Computed values

Calculations on As₃Cd₄Rb in R-3m with PBE (remark: doubtful) yield a density of electronic states g(E) within roughly 0.2 eV on either side of the Fermi level of 0.034 states/eV per atom.
Calculations on hcp Li in P63/mmc (+2% uniaxial strain along [11-20]) with AM05 yield a density of electronic states g(E) within roughly 0.2 eV on either side of the Fermi level of 0.493 states/eV per atom and an avg. Fermi velocity vF of 7.613 10⁵ m/s.
With r2SCAN+rVV10, we obtain for platinum diphosphide (PtP₂) in P-3m1 a density of electronic states g(E) within roughly 0.2 eV on either side of the Fermi level of 0.349 states/eV per atom.
With LDA, we obtain for hcp Hf in P63/mmc (+2% uniaxial strain along [11-20]) a density of electronic states g(E) within roughly 0.2 eV on either side of the Fermi level of 0.844 states/eV per atom and an avg. Fermi velocity vF of 3.787 10⁵ m/s.